[EAM (force field)] PtCu3Al (R3m): bulk modulus B0 = 106 GPa
[PBEsol] GaGe (F-43m), lattice fixed to that of SnGe: bulk modulus B0 = 16 GPa